First-principles data

[DFT (LDA)] cubic YPo(001) surface (Fm-3m), 6.2 Å film: calculated band gap = 0.0 eV
[DFT-HSE06] wurtzite BP (P63mc), Ni substituting for B, 1 in 36: calculated gap between filled and empty levels = 0.000 eV
[DSH] TiS3 (P21/m), Ge substituting for S (site 2 of 3), 1 in 24: calculated widest gap near the Fermi level = 0.560 eV [observed: undoped TiS3 (P21/m): band gap = 1.3 eV]
[SevenNet-0 (machine-learned potential)] monoclinic lanthanum bismuth arsenide La₄BiAs₂ (P2₁/m), aluminum atom occupying an arsenic lattice site (Al_As), 1 in 8: substitution energy = 3.3 eV
[PET-OMat-S (machine-learned potential)] tetragonal intermetallic Hf₂TiPt₉ (P4/mmm), neutral platinum-on-hafnium antisite (Pt_Hf), 48-atom cell, from the pure elements: defect formation energy = 3.6 eV
[r2SCAN+SOC] LaYGa2 (P4/mmm), neutral La vacancy, 32-atom cell, from the pure elements (remark: doubtful: it includes the strain energy of another functional's geometry): defect formation energy = 1.9 eV
[PBEsol+U] monoclinic ZnAs₂, nickel atom occupying a zinc lattice site (Ni_Zn) (site 1 of 2), 1 in 8 (remark: doubtful: the moment doesn't fit the electron count, so bands are partly filled on this k-mesh): net spin moment of the cell = 0.678 μB, largest spin moment on one atom = 0.757 μB
[DFT-PBEsol] tetragonal beryllium cadmium selenide BeCdSe₂(110) surface (I-42d), 8.0 Å film: ionization potential = 5.9 eV